formula  space group  theory  remark  net moment [μB per atom]
GaCa  No. 63  DFT-r2SCAN  -  0.00
Nb2SiC  P63/mmc  DFT-r2SCAN  -  0.00
InSe3  No. 1  r2SCAN+rVV10  -  0.00
BaSi2-type strontium digermanide  -  DFT-r2SCAN  -  0.00
HfAl4O8  No. 12  DFT-r2SCAN  -  0.00
MgLi2H4  No. 91  r2SCAN+rVV10  -  0.00
Zn3MgS4  No. 215  DFT-HSE06  -  0.00
Ni9Mg2La  No. 166  DFT-r2SCAN  -  0.27
LaCd3As3  P63/mmc  r2SCAN+rVV10  -  0.00
Pt2MoSi3  No. 26  DFT-r2SCAN  -  0.00
C5H10N2F2  No. 15  r2SCAN+rVV10  -  0.00
alpha-cesium monoantimonide  No. 19  DFT-r2SCAN  -  0.00
V5Mg8O16  No. 1  r2SCAN+U  the magnetic order is undecided  0.00
Ti2Si2O7  C2/m  DFT-r2SCAN  -  0.00
Cd5TeSe4  No. 82  r2SCAN+rVV10  -  0.00
Ga4Pt6La  No. 187  DFT-r2SCAN  -  0.00
Al3Fe7  No. 12  DFT-r2SCAN  -  1.72
NiWO4 (nickel tungstate)  No. 13  r2SCAN+U+rVV10  -  0.00
B2 CdSc  No. 221  DFT-r2SCAN  -  0.00
CuAu-type InMg  -  DFT-r2SCAN  -  0.00
Zr3ScN4  No. 12  DFT-r2SCAN  -  0.00
W3P  No. 121  DFT-r2SCAN  -  0.00
Ti2TaMo2  R-3m  r2SCAN+rVV10  the magnetic order is undecided  0.04
PbTi3C2  No. 194  DFT-r2SCAN  -  0.00